Calculated properties

formula; symmetry; functional; result
Cs2SiH5F; I4mm; DFT-r2SCAN; "field gradient Vzz (Cs) -5.11 ×10²¹ V/m²; field gradient's asymmetry (Cs) 0.47; quadrupole coupling size (Cs) 0.424 MHz; highest NQR line (Cs) 0.089 MHz; field gradient Vzz (Si) 3.27 ×10²¹ V/m²; field gradient's asymmetry (Si) 0.00"
CdHCl; P2_1/c; DFT-r2SCAN; "field gradient Vzz (Cd) -15.1 ×10²¹ V/m²; field gradient's asymmetry (Cd) 0.51; field gradient Vzz (H) 3.23 ×10²¹ V/m²; field gradient's asymmetry (H) 0.01; quadrupole coupling size (H) 0.223 MHz; highest NQR line (H) 0.168 MHz"
Pr11Ni4In9; Cmmm; DFT-r2SCAN; "field gradient Vzz (Ni) 7.11 ×10²¹ V/m²; field gradient's asymmetry (Ni) 0.55; quadrupole coupling size (Ni) 27.8 MHz; highest NQR line (Ni) 14.6 MHz"
Cs3Rb3SrI8; R-3m; r2SCAN+rVV10; "field gradient Vzz (Cs) -3.57 ×10²¹ V/m²; field gradient's asymmetry (Cs) 0.62; quadrupole coupling size (Cs) 0.296 MHz; highest NQR line (Cs) 0.061 MHz; field gradient Vzz (Rb) 1.39 ×10²¹ V/m²; field gradient's asymmetry (Rb) 0.53"
cubic perovskite BaRuO3; -; DFT-r2SCAN; "field gradient Vzz (Ba) -0.09 ×10²¹ V/m²; field gradient's asymmetry (Ba) 0.04; quadrupole coupling size (Ba) 0.520 MHz; highest NQR line (Ba) 0.260 MHz; field gradient Vzz (O) 11.6 ×10²¹ V/m²; field gradient's asymmetry (O) 0.00"
CaPbHgCl6; P-31c; r2SCAN+rVV10; "field gradient Vzz (Cl) 9.06 ×10²¹ V/m²; field gradient's asymmetry (Cl) 0.82; quadrupole coupling size (Cl) 17.9 MHz; highest NQR line (Cl) 9.90 MHz"
CsLi3Sn4Br12; Im-3; r2SCAN+rVV10; "field gradient Vzz (Cs) 0.00 ×10²¹ V/m²; field gradient Vzz (Li) 0.18 ×10²¹ V/m²; field gradient's asymmetry (Li) 0.09; quadrupole coupling size (Li) 0.174 MHz; highest NQR line (Li) 0.087 MHz; field gradient Vzz (Sn) 0.61 ×10²¹ V/m²"
Cs3Sn4Br12; Im-3m; r2SCAN+rVV10; "field gradient Vzz (Br) 31.6 ×10²¹ V/m²; field gradient's asymmetry (Br) 0.09; quadrupole coupling size (Br) 236 MHz; highest NQR line (Br) 118 MHz"
Cr4Ga2CN; P-3m1; DFT-r2SCAN; "field gradient Vzz (Ga) -12.5 ×10²¹ V/m²; field gradient's asymmetry (Ga) 0.17; quadrupole coupling size (Ga) 51.7 MHz; highest NQR line (Ga) 26.0 MHz; field gradient Vzz (C) 0.29 ×10²¹ V/m²; field gradient's asymmetry (C) 0.23"
PdSiF6; R-3; DFT-r2SCAN; "field gradient Vzz (Si) -0.092 ×10²¹ V/m²; field gradient's asymmetry (Si) 0.00; field gradient Vzz (F) 14.4 ×10²¹ V/m²; field gradient's asymmetry (F) 0.32"
La6YRh4; P1; DFT-r2SCAN; "field gradient Vzz (Y) -5.54 ×10²¹ V/m²; field gradient's asymmetry (Y) 0.64"
TiCo4Ge6; I-42m; DFT-r2SCAN; "field gradient Vzz (Ti) 1.51 ×10²¹ V/m²; field gradient's asymmetry (Ti) 0.00; quadrupole coupling size (Ti) 9.03 MHz; highest NQR line (Ti) 1.93 MHz; field gradient Vzz (Co) -2.66 ×10²¹ V/m²; field gradient's asymmetry (Co) 0.33"